Simulation summary

* β-SiC, B substituting for Si (BSi), 1 in 16: GFN1-xTB (tight binding) calculated widest gap near the Fermi level 1.911 eV, calculated gap between filled and empty levels 0.000 eV; vs observed: undoped SiC (3C, F-43m): band gap = 2.2 eV (bulk)
* defect chalcopyrite CdGa₂Te₄ (I-4, no. 82), neutral Te vacancy defect (VTe), 35-atom cell: HSE06@PBE calculated widest gap near the Fermi level 1.469 eV, calculated gap between filled and empty levels 1.469 eV
* MnS (R-3m): r²SCAN+rVV10 calculated widest gap near the Fermi level 1.626 eV, calculated gap between filled and empty levels 1.626 eV
* Mg2CdZnO4 (P3m1): HSE06@PBE calculated widest gap near the Fermi level 2.366 eV, calculated gap between filled and empty levels 2.366 eV
* triclinic Ga₃AlAs₂P₂ (P1, no. 1), Cd substituting for Ga (CdGa) (site 3 of 3), 1 in 12: DFT (PBEsol) calculated widest gap near the Fermi level 0.955 eV, calculated gap between filled and empty levels 0.000 eV
* hexagonal diamond (C), substitutional As atom (AsC), 1 in 48: GFN1-xTB (tight binding) calculated widest gap near the Fermi level 5.348 eV, calculated gap between filled and empty levels 0.000 eV; vs observed: undoped C (diamond, Fd-3m): band gap = 5.5 eV (bulk)
* tetragonal SnSi₂Ge₃ (I-4m2, no. 119), C substituting for Ge (CGe) (next to 2 Si and 2 Sn), under +1% of biaxial strain in the (001) plane, 1 in 15: DFT (r2SCAN) calculated widest gap near the Fermi level 0.312 eV, calculated gap between filled and empty levels 0.312 eV
* zinc-blende CdSe (F-43m), In substituting for Cd, 1 in 16: HSE06+D3(BJ) (remark: doubtful) calculated widest gap near the Fermi level 1.133 eV, net spin moment of the cell 0.999 μB; vs observed: undoped CdSe (zincblende, F-43m): band gap = 1.7 eV (300 K)
* trigonal Sn₂S₃Se (P3m1, no. 156), Br substituting for S (BrS) (site 2 of 3), under +1% of biaxial strain in the (0001) plane, 1 in 12: revPBE+D3(BJ) calculated widest gap near the Fermi level 0.596 eV, calculated gap between filled and empty levels 0.000 eV
* rutile-type ZrO₂ (P4₂/mnm, no. 136), F substituting for O (FO), under +1% of biaxial strain in the (001) plane, 25% F: hybrid DFT (HSE06) (remark: doubtful: the moment doesn't fit the electron count, so bands are partly filled on this k-mesh) calculated widest gap near the Fermi level 4.473 eV, calculated gap between filled and empty levels 0.000 eV, net spin moment of the cell 0.867 μB, largest spin moment on one atom 0.253 μB; vs observed: ZrO2 (phase not stated): band gap = 5.8 eV (gate oxide)
* monoclinic Cu₂In₂S₃Se (C2, no. 5): DFT (r2SCAN) calculated widest gap near the Fermi level 0.299 eV, calculated gap between filled and empty levels 0.299 eV; vs observed: CuInS1.5Se0.5 (alloy, I-42d): band gap = 1.3 eV (film, spray pyrolysis)
* MgHgS2 (P-4m2), neutral S vacancy, 32-atom cell: HSEsol calculated widest gap near the Fermi level 2.403 eV, calculated gap between filled and empty levels 2.403 eV